First-principles data

Task: estimate the AM05 result for the point defect Pt_B in cubic boron arsenide (F-43m) (substitution level 1/27) (remark: doubtful).
Answer: net spin magnetization integrated over the cell 0.070 μB and largest local spin magnetic moment μ_spin 0.017 μB

Q: What does GGA-PBEsol give for the point defect Ce_La in barium lanthanum zinc sulfide (BaLa2ZnS5) (I4/mcm) (substitution level 1/8)?
A: The net spin magnetization integrated over the cell is 0.951 μB and the largest local spin magnetic moment μ_spin is 0.857 μB.